Simulation summary

* clean Si(100)-p(2×2) with buckled dimers, N atom (in C2H6N; bonded to 2 C, and to Si of the surface) of the adsorbed product of the step HfCp(NMe2)3 → Hf(C5H5)(NMe2)2* + NMe2*, surface coverage 0.85 nm⁻²: r2SCAN ΔSCF on r2SCAN+rVV10 geometries (remark: not checked against measurements; the product may have lower forms) core-level N 1s binding-energy shift (relative to N bonded to 2 C and Hf in gaseous HfCp(NMe2)3) 0.14 eV, initial-state part of the N 1s shift (relative to N bonded to 2 C and Hf in gaseous HfCp(NMe2)3) 1.54 eV, final-state (screening) part of the N 1s shift (relative to N bonded to 2 C and Hf in gaseous HfCp(NMe2)3) -1.40 eV
* α-cristobalite SiO2(101) with 4.9 F per nm², N atom (bonded to 2 C and Si, and to Si of the surface) of intact adsorbed SiMe3(NMe2), coverage 0.61 per nm²: HSE06 ΔSCF on r2SCAN+rVV10 geometries (remark: not checked against measurements) core-level N 1s binding-energy shift (relative to N bonded to 2 C and Si in gaseous SiMe3(NMe2)) 2.13 eV
* bare wurtzite ZnO(101̄0) surface, N atom (in C9H24HfN3; bonded to 2 C and Hf) of the adsorbed product of the step Hf(NEtMe)4 → Hf(NEtMe)3* + NEtMe*, surface coverage 0.75 nm⁻²: r2SCAN ΔSCF on r2SCAN+rVV10 geometries (remark: not checked against measurements; the product may have lower forms) core-level N 1s binding-energy shift (relative to N bonded to 2 C and Hf in gaseous Hf(NEtMe)4) 0.05 eV, initial-state part of the N 1s shift (relative to N bonded to 2 C and Hf in gaseous Hf(NEtMe)4) 0.98 eV, final-state (screening) part of the N 1s shift (relative to N bonded to 2 C and Hf in gaseous Hf(NEtMe)4) -0.93 eV
* wurtzite AlN, Oᵢ defect, charge 0, atom: N with 1 O at 1.47 Å and 3 Al at 1.84 to 2.00 Å, 1.5 Å from the defect: HSE06 ΔSCF on r2SCAN geometries (remark: such values missed their lab check) core-level N 1s binding-energy shift (relative to the perfect crystal) 1.45 eV
* clean Mo(110), N atom (in CH3N; bonded to C, and to 3 Mo of the surface) of the adsorbed product of the step NMe2* → NMe* + CH3* (earlier: NMe2 is adsorbed alone), surface coverage 0.89 nm⁻²: RPBE ΔSCF on r2SCAN+rVV10 geometries (remark: not checked against measurements; the product may have lower forms) core-level N 1s binding-energy shift (relative to N bonded to H and 2 C in gaseous HNMe2, after adding the adsorbate-free surface's work function) -3.00 eV
* clean NiSi(010) (Pnma setting, b the shortest axis), N atom (bonded to 2 C and Si, and to Si of the surface) of intact adsorbed SiMe3(NMe2), surface coverage 0.89 nm⁻²: r2SCAN ΔSCF on r2SCAN+rVV10 geometries (remark: not checked against measurements; the thin slab distorts; the surface is metastable, as it has a lower form) core-level N 1s binding-energy shift (relative to N bonded to 2 C and Si in gaseous SiMe3(NMe2), after adding the adsorbate-free surface's work function) 1.30 eV, initial-state part of the N 1s shift (relative to N bonded to 2 C and Si in gaseous SiMe3(NMe2), after adding the adsorbate-free surface's work function) 3.82 eV, final-state (screening) part of the N 1s shift (relative to N bonded to 2 C and Si in gaseous SiMe3(NMe2), after adding the adsorbate-free surface's work function) -2.52 eV
* bare RuAl (110) substrate, N atom (in C6H18N3Si; bonded to 2 C and Si; N-C 1.44 to 1.45 Å, N-Si 1.74 Å) of reacted SiH(NMe2)3 (split into C6H18N3Si (on Ru) and H (on Ru)), surface coverage 1.00 nm⁻²: PBEsol ΔSCF on r2SCAN+rVV10 geometries (remark: not checked against measurements; other products may be lower) core-level N 1s binding-energy shift (relative to N bonded to 2 C and Si in gaseous SiH(NMe2)3, after adding the adsorbate-free surface's work function) -0.80 eV
* (0001)-oriented β-Si₃N₄ with surface concentrations of 6.0 × 10¹⁴ NH₂/cm² and 6.0 × 10¹⁴ NH/cm², N atom (in C8H24N4Ta; bonded to 2 C and Ta; accepting an H bond from N; one of 4 alike) of the adsorbed product of the step N-H* + Ta(NMe2)5 → N-Ta(NMe2)4* + HNMe2, surface coverage 0.67 nm⁻²: r2SCAN ΔSCF on r2SCAN+rVV10 geometries (remark: not checked against measurements; the product may have lower forms) core-level N 1s binding-energy shift (relative to N bonded to 2 C and Ta in gaseous Ta(NMe2)5, the mean over its unlike such atoms) -1.22 eV, initial-state part of the N 1s shift (relative to N bonded to 2 C and Ta in gaseous Ta(NMe2)5, the mean over its unlike such atoms) -0.37 eV, final-state (screening) part of the N 1s shift (relative to N bonded to 2 C and Ta in gaseous Ta(NMe2)5, the mean over its unlike such atoms) -0.85 eV
* Al2O3 on Al0.25Ga0.75N(0001), N atom (bonded to 1 Al at 1.87 Å and 3 Ga at 1.94 to 1.97 Å; 3.3 Å from the defect's centre; 6.1 Å into the Al0.25Ga0.75N from the interface at the N face (000-1) of Al0.25Ga0.75N) at an N vacancy (charge 0; spin moment 1 μB; 6.1 Å into the Al0.25Ga0.75N from the interface at the N face (000-1) of Al0.25Ga0.75N) in a stack: HSE06 ΔSCF (remark: atoms' shifts narrowly missed their lab check; one small model of the interface; the glass has partly ordered; the mean of any spin-split line) core-level N 1s binding-energy shift (relative to the same atom without the defect) -0.29 eV
* wurtzite GaN, Hᵢ defect, charge -1, atom: N with 4 Ga at 1.91 to 1.97 Å, 2.4 Å from the defect: HSE06 ΔSCF on r2SCAN geometries (remark: such values missed their lab check) core-level N 1s binding-energy shift (relative to the perfect crystal) -0.82 eV
* Al₀.₂₅Ga₀.₇₅N with SiO₂ films on its polar faces, N atom (bonded to 1 Al at 1.90 Å and 3 Ga at 1.95 to 1.96 Å; 5.9 Å into the Al0.25Ga0.75N from the interface at the N face (000-1) of Al0.25Ga0.75N) in a stack: r2SCAN ΔSCF on HSE06 geometries (remark: atoms' shifts narrowly missed their lab check; one small model of the interface) core-level N 1s binding-energy shift (relative to the mean line inside the Al0.25Ga0.75N) 0.02 eV
* zinc-blende GaAs [F-43m], N on As's site next to O on As's site, charge +1, atom: N with 4 Ga at 1.97 to 2.11 Å, part of the defect: r2SCAN ΔSCF (remark: such values missed their lab check; one k-point can split like atoms by about 0.3 eV) core-level N 1s binding-energy shift (relative to N on As's site at charge 0) 0.34 eV, initial-state part of the N 1s shift (relative to N on As's site at charge 0) 0.34 eV, final-state (screening) part of the N 1s shift (relative to N on As's site at charge 0) 0.00 eV